{"compound": "antimony tritelluride", "system": "recoil event initiated on the antimony sublattice, tetradymite structure, bonded to 6 Te, 140-atom cell at 0 K, at r2SCAN+rVV10's lattice, kicked along [-1 0.39 0.61 0.14], 19° from pointing at a bonded neighbour, on a line that passes 1.0 Å from the Te atom 2.8 Å ahead, one trajectory after a recoil of 20.6 eV", "method": "RPBE on r2SCAN geometries", "remark": "not checked against measurements", "stored energy of the relaxed damage [eV]": 0.90}
{"compound": "baddeleyite (zirconium oxide)", "system": "substitutional N on the O site neighboring substitutional La on the Zr site (N(O)–La(Zr)), charge 0, on the O site with 4 Zr at 2.15 to 2.27 Å, atom: Zr with 6 O at 2.02 to 2.35 Å and 1 N at 2.11 Å, 2.1 Å from the defect", "method": "PBEsol ΔSCF on r2SCAN geometries", "remark": "such values missed their lab check, which had only other elements", "Zr 3d core-level shift relative to the perfect crystal [eV]": -0.34}
{"compound": "monoclinic gallia", "system": "substitutional Re on the Ga site (Re(Ga)), charge +1, spin 3/2, on the Ga site with 6 O at a mean 2.00 Å, about Cs symmetry, nucleus: O with 2 Ga at 1.86 to 1.98 Å and 1 Re at 2.00 Å, 2.0 Å from the atom with the most spin, mean of 2 alike", "method": "HSE06", "oxygen-17 hyperfine interaction tensor eigenvalue closest to zero [MHz]": -1.28, "¹⁷O principal hyperfine coupling constant (middle by magnitude) [MHz]": 4.34, "¹⁷O HFC principal value Aii (greatest in magnitude) [MHz]": -8.35, "core-polarization contribution to the ¹⁷O isotropic hyperfine coupling constant [MHz]": 3.21}
{"compound": "tetragonal titanium trialuminide", "space_group": "I4/mmm", "system": "bound He–vacancy pair, with the vacancy on the Al site,, the lowest of the inequivalent Al sites, He next to 4 Ti and 8 Al, including the vacancy's formation, He taken from He gas, removed Al referred to the pure element", "method": "r²SCAN", "remark": "not checked against measurements", "solution energy E_sol excluding zero-point energy [eV]": 3.48, "E_sol (with ZPE) [eV]": 3.54}
{"compound": "ferroelectric lithium tantalate", "system": "substitutional Ni on the Li site (Ni(Li))", "method": "HSE06", "remark": "a charge may not be stable; this method missed its lab check on levels", "zero-phonon energy for electron capture at a centre of charge +2 [eV]": 4.20, "Franck–Condon relaxation energy on electron trapping by the +2 charge state [eV]": 1.42, "mean energy of the phonons coupled to electron capture by a center of charge +2 [meV]": 71, "lower bound on the electron–phonon coupling strength (Huang–Rhys S) for electron capture at defect charge +2": 19.9, "configuration-coordinate crossing-point barrier for electron capture by the +2 charge state [eV]": 1.35, "peak photon energy emitted if electron capture by the +2 charge state is radiative [eV]": 2.77}
{"compound": "a shorted capacitor of polar (Pca21) Hf0.5Zr0.5O2 (001) between Mo(110) electrodes", "system": "8 cation planes thick, ordered alloy, bcc Mo strained to fit the film, abrupt single-domain model, polarization counted from cubic fluorite, with Mg in place of all the outermost cations and 1 O removed for each outermost cation at its top interface, polarized away from the top interface, at the interface that the polarization points toward", "method": "r2SCAN+rVV10", "remark": "not checked against measurements; the film became distorted at an interface; the film reconstructed here", "areal density of Zr(film)–Mo(electrode) contacts [per nm²]": 13.9, "minimum distance between Zr in the film and Mo in the electrode [angstrom]": 2.82, "mean contact distance between the film's zirconium and the electrode's molybdenum atoms [angstrom]": 3.21}
{"compound": "pre-reactive complex for the protonolysis reaction MoI4 + H2O2 → Mo(OOH)I3 + HI in the gas phase", "system": "triplet", "method": "ωB97X-D3(BJ)", "S − S(separated reactants) at 298 K and 1 bar [J/(mol K)]": -146.3, "Hirshfeld fragment charge (first reactant) [e]": -0.09, "fragment spin population of reactant 1": 1.97}
{"compound": "amorphous indium-zinc oxide (2:1 In:Zn)", "system": "Zn atom (with a share of the trapped electrons; neighbours O at 1.96, 1.99 and 2.08 Å; nearest metal In at 2.82 Å; 4.08 Å from the defect) at interstitial H (charge -1; as a hydroxyl; nearest metals Zn at 2.5 Å, In at 2.5 Å, Zn at 2.5 Å, In at 2.9 Å and Zn at 3.1 Å)", "method": "LAK ΔSCF on r2SCAN geometries", "remark": "not checked against measurements; a learned potential made the glass; it may ionize in a larger cell; metals trap two of the electrons, and in HSE06 such forms are almost never as stable as charge +1; without the cell's charged background, about 0.2 eV higher per unit of positive charge", "Zn 2p core-level binding energy shift relative to the Zn average in the defect-free film [eV]": -0.17}